{"compound": "InGaZnO4 with an amorphous structure", "system": "O atom (bonded to 1 In, 2 Ga and 1 Zn; 2.71 Å from the defect) at an O vacancy (charge 0; the missing O was bonded to 3 In and 1 Ga; nearest metals Ga at 1.8 Å, In at 2.0 Å, In at 2.3 Å, In at 2.6 Å and Ga at 3.6 Å)", "method": "r2SCAN", "remark": "such values missed their lab check; a learned potential made the glass; it may ionize in a larger cell", "quadrupole coupling C_Q of ¹⁷O [MHz]": -1.90, "field-gradient asymmetry η": 0.62}